Simulation summary

[r²SCAN+rVV10] Sr8ON4 (F-43m): computed least direct gap = 0.75 eV
[hybrid DFT (HSE06)] Ca2P2S6 (C2/m): computed least direct gap = 3.64 eV, computed band gap with spin-orbit coupling = 3.64 eV
[GW (G₀W₀@HSE06)] AuO (C2/c): computed least direct gap = 0.91 eV, quasiparticle weight at valence top = 0.74, quasiparticle weight at conduction bottom = 0.74
[hybrid DFT (HSE06)] PtIr2(NH3)10Cl10 (C2/m): computed least direct gap = 1.88 eV, computed band gap with spin-orbit coupling = 1.67 eV, computed least direct gap with spin-orbit coupling = 1.67 eV
[r²SCAN+rVV10] C6H8O5 (P2/c): computed least direct gap = 3.26 eV
[r²SCAN+rVV10] Ba2GePo2S2 (P21/m): computed least direct gap = 0.66 eV, computed band gap with spin-orbit coupling = 0.16 eV
[hybrid DFT (HSE06)] RbZn(HSeO3)2Cl (P2/c): computed least direct gap = 6.08 eV, computed band gap with spin-orbit coupling = 5.89 eV
[hybrid DFT (HSE06)] CsBe2GaF8 (R-3m): computed least direct gap = 8.51 eV, computed band gap with spin-orbit coupling = 8.33 eV
[hybrid DFT (HSE06)] RbCrH2F6 (C2/c): computed least direct gap = 5.41 eV
[hybrid DFT (HSE06)] Tl3La2TmS6 (C2/m) (remark: 4f levels left out): computed least direct gap = 2.64 eV, computed band gap with spin-orbit coupling = 2.23 eV, computed least direct gap with spin-orbit coupling = 2.52 eV
[r²SCAN+rVV10] CaGa2Br4 (C2/m): computed least direct gap = 2.42 eV
[hybrid DFT (HSE06)] C8H11Br3Ti (P-1): computed least direct gap = 3.30 eV, computed band gap with spin-orbit coupling = 3.30 eV
[hybrid DFT (HSE06)] C9H12BrN3O4S (P-1): computed least direct gap = 3.58 eV, computed band gap with spin-orbit coupling = 3.52 eV
[hybrid DFT (HSE06)] LaBr2F (P63/mmc): computed least direct gap = 4.94 eV, computed band gap with spin-orbit coupling = 4.82 eV, computed least direct gap with spin-orbit coupling = 4.82 eV
[GW (G₀W₀@r²SCAN)] YWN3 (C2/c): computed least direct gap = 3.65 eV, quasiparticle weight at valence top = 0.76, quasiparticle weight at conduction bottom = 0.79, computed band gap with spin-orbit coupling = 3.47 eV, computed least direct gap with spin-orbit coupling = 3.62 eV
[hybrid DFT (HSE06)] SrCa2VCl8 (P2/m): computed least direct gap = 4.38 eV